PBE0-D3(BJ) gives the gas-phase reaction Sb(OtBu)3 + H2O → Sb(OH)(OtBu)2 + tBuOH (remark: not checked against measurements) a ΔH_rxn at 298 K of 0.6 kJ mol⁻¹ and an entropy of reaction, ΔS_rxn (T = 298 K, P = 1 bar) of 43 J/(mol K).
ωB97M(2)//PBE0-D3(BJ) gives the gas-phase reaction Zr(OtBu)4 + H2O → Zr(OH)(OtBu)3 + tBuOH (remark: not checked against measurements) a ΔH_rxn at 298 K of 18.5 kJ mol⁻¹.
r²SCAN-D4//ωB97X-D3(BJ) gives the gas-phase reaction C6H5NH2 + Si(NH2)(OSiH3)3 → NH3 + Si(OSiH3)3(NHC6H5) (second reactant: a molecular model of an amino group on oxide; surface modeled: silicon oxynitride) (remark: not checked against measurements) a ΔrH(298 K) of -7.7 kJ mol⁻¹.
CCSD(T)//PBE0-D3(BJ) gives the gas-phase reaction TaBr5 + H2S → TaBr4(SH) + HBr (remark: not checked against measurements) a ΔH_rxn at 298 K of 22.0 kJ mol⁻¹.
ωB97M-V//PBE0-D3(BJ) gives the gas-phase reaction La(NEt2)3 → LaH(NEt2)2 + EtN=CHMe (remark: not checked against measurements) a ΔH_rxn at 298 K of 174.9 kJ mol⁻¹, a Gibbs free energy change of the reaction at 298 K and 1 bar of 115 kJ mol⁻¹, a Gibbs free energy change of the reaction at 500 K and 1 bar of 71 kJ mol⁻¹ and a Gibbs free energy change of the reaction at 700 K and 1 bar of 27 kJ mol⁻¹.
ωB97M-V//PBE0-D3(BJ) gives the gas-phase reaction Ge(dmamp)2 + HF → GeF(dmamp) + Hdmamp (dmamp: 1-dimethylamino-2-methyl-2-propoxo) (remark: not checked against measurements) a ΔH_rxn at 298 K of -33.2 kJ mol⁻¹, a Gibbs free energy change of the reaction at 298 K and 1 bar of -51 kJ mol⁻¹, a Gibbs free energy change of the reaction at 500 K and 1 bar of -65 kJ mol⁻¹ and a Gibbs free energy change of the reaction at 700 K and 1 bar of -78 kJ mol⁻¹.
r²SCAN-D4//ωB97X-D3(BJ) predicts that the homogeneous gas reaction MoOCl4 + H2O → Mo(OH)2Cl4 (addition route) (remark: not checked against measurements) has a ΔrH(298 K) of 32.3 kJ mol⁻¹.
ωB97M-V//ωB97X-D3(BJ) predicts that the gas-phase reaction Si(OCH3)3(CH2CH2CH3) + SiH(OSiH3)3 → Si(OCH3)2(CH2CH2CH3)(Si(OSiH3)3) + CH3OH (second reactant: a molecular model of a hydride; surface modeled: silica) (remark: not checked against measurements) has a ΔrH(298 K) of 136.4 kJ mol⁻¹, a ΔGr at 1 bar and 100 °C of 141.1 kJ mol⁻¹, a ΔGr at 1 bar and 200 °C of 142.4 kJ mol⁻¹, a ΔGr at 1 bar and 300 °C of 143.7 kJ mol⁻¹ and a ΔGr at 1 bar and 400 °C of 144.9 kJ mol⁻¹.
PBE0-D3(BJ)//ωB97X-D3(BJ) gives the gas-phase ligand-exchange reaction SiBr4 + SiH3N(CH3)2 → SiBr3N(CH3)2 + SiH3Br (remark: not checked against measurements) a ΔrH(298 K) of -34.8 kJ mol⁻¹.
r²SCAN-D4//PBE0-D3(BJ) gives the gas-phase reaction Ir(C2H4)2Cp → Ir(C2H4)Cp + C2H4 (remark: not checked against measurements) a ΔrH(298 K) of 209.8 kJ mol⁻¹.
CCSD(T)//PBE0-D3(BJ) predicts that the gas-phase reaction Al(CH3)Cl2 → Al(CH3)Cl + Cl (remark: not checked against measurements) has a ΔrH(298 K) of 493.6 kJ mol⁻¹.
PBE0-D3(BJ) predicts that the gas-phase reaction SiH3Br → SiH2Br + H (remark: not checked against measurements) has a ΔrH(298 K) of 360.2 kJ mol⁻¹ and a ΔS_reaction (T = 298 K, P = 1 bar) of 126 J/(mol K).
rev-vdW-DF2//PBE0-D3(BJ) predicts that the gas-phase reaction Ir(MeCp)(cod) → IrH(cod) + cyclo[C(CH2)CHCHCHCH] (cod: 1,5-cyclooctadiene) (remark: not checked against measurements) has a ΔrH(298 K) of 326.5 kJ mol⁻¹.
r²SCAN-D4//ωB97X-D3(BJ) predicts that the gas-phase ligand-exchange reaction Al(CH3)2Cl + SiH2Cl2 → AlH(CH3)Cl + SiHCl2CH3 (remark: not checked against measurements) has a ΔrH(298 K) of -10.2 kJ mol⁻¹.
RPBE//PBE0-D3(BJ) gives the gas-phase reaction Co(acac)2 → Co(acac)(CH3) + CH3C(O)CHCO (acac: acetylacetonate) (remark: not checked against measurements) a ΔrH(298 K) of 224.8 kJ mol⁻¹.
PBE0-D3(BJ) gives the gas-phase reaction Nb(CH3)3Cl2 → Nb(CH3)2Cl2 + CH3 (remark: not checked against measurements) a ΔrH(298 K) of 189.3 kJ mol⁻¹ and a ΔS_reaction (T = 298 K, P = 1 bar) of 177 J/(mol K).
ωB97M(2)//PBE0-D3(BJ) gives the gas-phase reaction ZrI4 → ZrI3 + I (remark: not checked against measurements) a ΔrH(298 K) of 331.2 kJ mol⁻¹.
PBE0-D3(BJ)//ωB97X-D3(BJ) gives the gas-phase oxidative addition Ru(CO)4 + CH3OH → RuH(CH3O)(CO)4 (remark: the same calculation in ωB97M-V missed its lab check on transition metals' reaction enthalpies) a ΔrH(298 K) of -21.1 kJ mol⁻¹.
r²SCAN-D4//ωB97X-D3(BJ) predicts that the gas-phase reaction MoCl5 + cyclo[OSiH2OSiH2] → Mo(OSiH2OSiH2Cl)Cl4 (second reactant: a molecular model of a siloxane ring of two Si; surface modeled: silica) (remark: not checked against measurements) has a ΔrH(298 K) of -152.4 kJ mol⁻¹.
r²SCAN-D4//PBE0-D3(BJ) predicts that the gas-phase reaction Zn(OEt)2 + NH3 → Zn(NH2)(OEt) + EtOH (remark: not checked against measurements) has a ΔH_rxn at 298 K of 19.0 kJ mol⁻¹.
r²SCAN-D4//PBE0-D3(BJ) predicts that the gas-phase reaction SiI3N(C(CH3)(NCH3))(CH3) → SiIN(C(CH3)(NCH3))(CH3) + I2 (remark: not checked against measurements) has a ΔrH(298 K) of 250.6 kJ mol⁻¹.
ωB97M-V//PBE0-D3(BJ) predicts that the gas-phase reaction Ir(MeCp)(cod) + H2 → IrH(cod) + MeCpH (cod: 1,5-cyclooctadiene) (remark: not checked against measurements) has a ΔH_rxn at 298 K of 243.7 kJ mol⁻¹, a Gibbs free energy change of the reaction at 298 K and 1 bar of 220 kJ mol⁻¹, a Gibbs free energy change of the reaction at 500 K and 1 bar of 203 kJ mol⁻¹ and a Gibbs free energy change of the reaction at 700 K and 1 bar of 187 kJ mol⁻¹.
CCSD(T)//PBE0-D3(BJ) gives the gas-phase reaction GeMe3(NHtBu) → GeMe3(NH2) + Me2C=CH2 (remark: not checked against measurements) a ΔH_rxn at 298 K of 61.7 kJ mol⁻¹.
ωB97M-V//ωB97X-D3(BJ) gives the protonolysis channel of the gas-phase Zn(C2H5)2 + HN(CH3)2 reaction leading to Zn(N(CH3)2)(C2H5) + C2H6 a ΔrH(298 K) of -41.3 kJ mol⁻¹, a ΔGr at 1 bar and 100 °C of -37.0 kJ mol⁻¹, a ΔGr at 1 bar and 200 °C of -35.6 kJ mol⁻¹, a ΔGr at 1 bar and 300 °C of -34.1 kJ mol⁻¹ and a ΔGr at 1 bar and 400 °C of -32.6 kJ mol⁻¹.